Computed values

1. ZnScGaO4 (R3m): DFT-HSE06 theoretical E_g^dir 4.21 eV
2. MgCdSn2As4 (I-4), temperature: 300, carriers: holes, doping: 19: AMSET in r2SCAN with spin-orbit coupling μ_h (AMSET, 300 K) 163 cm2/V·s, Seebeck coefficient calculated with AMSET at 300 K and a hole concentration of 10¹⁹ cm⁻³ 276 μV/K, p-type PF_max (AMSET, 300 K) 24.7 μW/(cm K²)
3. ScInSe3 (Cmc21): HSE06+D3 volume per atom 24.2 Å3/atom
4. Ba3LaIn4 (110) (P4/mmm): DFT-r2SCAN γ_surf 0.55 J/m^2
5. ordered Mg0.6Hg0.4S (I-4m2): HSE06 with spin-orbit coupling where it matters, averaged at 300 K, over all directions average hole effective mass (HSE06) 1.29 m_e
6. BaMnB2O5 (P21/c): r2SCAN+U E_f(V_O) at the surface 5.86 eV
7. BaLa2MgO5 (Immm): r2SCAN+rVV10 mass density 6.22 g/cm^3, formation energy ΔE_cp relative to the most competing phases 15 meV atom⁻¹, cohesive energy 6.34 eV/atom
8. SrGaSiH (P3m1): DFT-r2SCAN mass density 4.13 g/cm^3, formation energy ΔE_cp relative to the most competing phases -17 meV atom⁻¹, cohesive energy 3.42 eV/atom
9. CsAuSnS3 (100) (C2/m): r2SCAN+rVV10 γ_surf 0.19 J/m^2
10. ZrNi2Si2 (112) (I4/mmm), nonmagnetic calculation: DFT-r2SCAN vacuum work function 4.65 eV
11. Ba2Pt4Ge5 (Cmcm): DFT-r2SCAN bulk modulus B_0 100 GPa
12. Sr2Pt4Si2AsP (I-4m2): DFT-r2SCAN mass density 9.86 g/cm^3, cohesive energy 5.09 eV/atom, density of states at the Fermi energy 0.457 per eV per atom
13. Mg2Ta3WN6 (P63/mcm): DFT-r2SCAN ΔE_f -1.15 eV/atom
14. Sr4BiAsO (I4mm): r2SCAN+rVV10 modulus of rigidity 30 GPa, elastic modulus 74 GPa
15. Mg2GeSe4 (I-42m): r2SCAN+rVV10 volume per atom 27.1 Å3/atom
16. CaGeI4 (201) (C2/m): r2SCAN+rVV10 γ_surf 0.23 J/m^2
17. Ti5Sn (010) (Cmmm): RPBE (remark: on the Ti side of (010), nearest to Ti) RPBE energy barrier for dissociative chemisorption of CO2(g) 0.089 eV
18. Ag8Hg4FeGe3O16 (C2): DFT-r2SCAN mass density 7.74 g/cm^3, formation energy ΔE_cp relative to the most competing phases 80 meV atom⁻¹, cohesive energy 3.44 eV/atom
19. BaPuO3 (Pm-3m): r2SCAN+rVV10 theoretical E_g^dir 1.11 eV
20. Sc3PtCu2 (P-3m1): DFT-r2SCAN mass density 7.36 g/cm^3, formation energy ΔE_cp relative to the most competing phases -8 meV atom⁻¹, cohesive energy 4.92 eV/atom, density of states at the Fermi energy 0.54 per eV per atom
21. P4S4 (tetraphosphorus tetrasulfide) (P21/c): r2SCAN+rVV10 ΔE_f -0.16 eV/atom [measured: P4S4 (phase not stated): formation enthalpy = -170.5 kJ/mol (298 K)]
22. A15 trivanadium silicide (Pm-3n): r2SCAN+rVV10 (remark: the magnetic order is undecided) max. atomic moment 0.18 μ_B, saturation magnetic polarisation J_s 0.17 T, absolute spin polarisation at the Fermi level 32 %, E(lowest non-FM order) − E(FM) 4 meV per magnetic atom
23. Ca12PdV7O32 (P1): DFT-r2SCAN ΔE_f -2.89 eV/atom
24. TbCu3Te3 (R-3): DFT-r2SCAN volume per atom 23.9 Å3/atom